Computed values

Within GGA-PBEsol, a (110)-oriented surface of SnTe<sub>3</sub> (tin telluride) (space group P4/mmm) (18.9 Å thick) (remark: doubtful) is found to have a surface energy of 0.20 J/m2.

Within HSE, a (110)-oriented surface of ordered AgTe<sub>0.5</sub>S<sub>0.5</sub> (space group Cmc2<sub>1</sub>) (4.1 Å thick) (remark: doubtful: it includes the strain energy of another functional's geometry) is found to have a surface energy of 0.13 J/m2.

Within HSE, a (101)-oriented surface of bct Sn (space group I4/mmm) (15.4 Å thick) (remark: doubtful: it includes the strain energy of another functional's geometry) is found to have a surface energy of 0.39 J/m2. Experiment gives Sn (I41/amd) a mean surface energy of 0.69 J/m².

Within HSE12s, a (0001)-oriented surface of Sc<sub>4</sub>Ir<sub>2</sub>Rh intermetallic (space group R-3m) (14.6 Å thick) (remark: doubtful: it includes the strain energy of another functional's geometry) is found to have a surface energy of 1.17 J/m2.

A (100)-oriented surface of Ta<sub>4</sub>Ir intermetallic (space group I4/m) (3.6 Å thick) was studied in BEEF-vdW (remark: doubtful: it includes the strain energy of another functional's geometry), where its surface energy equals 2.70 J/m2.

A (11-20)-oriented surface of VTi<sub>3</sub>C<sub>2</sub>Sb<sub>2</sub> (space group P3m1) (6.4 Å thick) was studied in r²SCAN, where its surface energy equals 1.74 J/m2.

The (0001) surface of Co (space group P6/mmm) (11.2 Å film) was studied in HSE (remark: doubtful: it includes the strain energy of another functional's geometry), where its surface energy equals 1.32 J/m2. In the lab, Co (Fm-3m) shows a mean surface energy of 2.282 J/m² (high temperature, near melting point).

A (110)-oriented surface of La<sub>2</sub>RhPdGe<sub>4</sub> (lanthanum rhodium palladium germanide) (space group Amm2) (6.2 Å thick) was studied in HISS (remark: doubtful: it includes the strain energy of another functional's geometry), where its surface energy equals 1.15 J/m2.

The (11-20) surface of KCaBiI6 (space group P312) (3.9 Å film) was studied in HSE, where its surface energy equals 0.14 J/m2.

A (100)-oriented surface of Ta<sub>7</sub>Mo intermetallic (space group I4/mmm) (11.5 Å thick) was studied in GGA-PBEsol, where its surface energy equals 2.67 J/m2.

A (100)-oriented surface of SrMgPd intermetallic (space group Pnma) (7.5 Å thick) was studied in PET-MAD-S 1.6 (machine-learned potential), where its surface energy equals 0.89 J/m2.

Within PET-OMat-S (machine-learned potential), a (110)-oriented surface of CdSn<sub>4</sub>Se<sub>5</sub> (cadmium tin selenide) (space group I4/mmm) (11.8 Å thick) is found to have a surface energy of 0.07 J/m2.